Hf(CN2)2 (space group Pbcn) by r²SCAN -> electronic contribution to the dielectric constant from r2SCAN 4.11